Simulation summary

Crystal  Symmetry  Method  Formation enthalpy [eV per atom]
Sc2SeTe2  R3m  r2SCAN+rVV10  -1.55
Sr₂Ni₂CP₂  C2/m  r2SCAN  -0.60